We ran DFT-r2SCAN on Sr2Ca3Mg (Cmmm) and found that its average partial charge on strontium by Bader partitioning is 0.76 e, its average partial charge on calcium by Bader partitioning is 0.30 e and its average partial charge on magnesium by Bader partitioning is -2.42 e.